Calculated properties

- AlBiO4 (Cmmm), (100) surface, 9.7 Å film: r2SCAN+D3(BJ)-ATM work function 7.12 eV
- CuGa2Te4 (I-42m), (101) surface, 15.5 Å film: HISS work function 5.74 eV
- orthorhombic Nb5Te(010) surface (Cmmm), 20.6 Å thin film: DFT (PBEsol) work function 4.92 eV
- tetragonal BaMgAu2Zn(100) surface (I-4m2), 4.3 Å thin film: DFT-LDA work function 2.45 eV
- Ge2PtSe2Te2, Bi-on-Ge substitution in a sheet, 1 out of 10: DFT (PBEsol) (remark: doubtful) work function 5.05 eV
- YbAl3, (311)-oriented film, about 8 Å thick, with indium in place of the outermost aluminum: r2SCAN meta-GGA work function 3.56 eV
- tetragonal Cr3Rh4(100) surface (I4/mmm), 5.3 Å thin film: r2SCAN meta-GGA (remark: doubtful: the cells may differ in a second way, such as a distortion that only some of them made, so their differences needn't come from the stated change) work function 4.72 eV
- rhombohedral InBiTe2(11-20) surface (R-3m), 6.7 Å thin film: v2-sregTM (remark: doubtful) work function 4.14 eV